lithium chloride (F4̄3m)
functional: PBE
E_f: -1.9 eV per atom
observed: LiCl (cubic, Fm-3m): formation enthalpy -408 kJ/mol

Zr₉O (P1̄)
functional: r2SCAN
E_f: -0.6 eV per atom

LiCrTcO₄ (Cmc2₁)
functional: r²SCAN+U
E_f: -2.1 eV per atom

Mg₂TaN₃ (C2/c)
functional: HSE06
E_f: -1.2 eV per atom

YCuMgSe₂S (Cmcm)
functional: HSE06
E_f: -1.4 eV per atom

UTi₂ (R3m)
functional: r²SCAN+D4
E_f: 0.1 eV per atom

LiMn₂ScSe₄ (P2₁/c)
functional: r²SCAN+rVV10
E_f: -1.3 eV per atom

V₂ReRh₉ (R3m)
functional: r2SCAN
E_f: -0.3 eV per atom

Y₂Fe₂Co₉Ni₆ (R3̄m)
functional: r2SCAN
E_f: -0.2 eV per atom

Li₂Pd₅F₁₂ (R3̄)
functional: r2SCAN
E_f: -1.7 eV per atom

MgNiBi (Pnma)
functional: r2SCAN
E_f: -0.1 eV per atom

MgIn (R3̄m)
functional: r2SCAN
E_f: -0.1 eV per atom

NaCrTe3 (Cmcm)
functional: PBE
E_f: -0.3 eV per atom

MgNi2Si2 (I4/mmm)
functional: r2SCAN
E_f: -0.4 eV per atom

KAgCdS₂ (Cmme)
functional: HSEsol
E_f: -0.7 eV per atom

RbRuO3 (Pm-3m)
functional: r²SCAN+rVV10
E_f: -1.3 eV per atom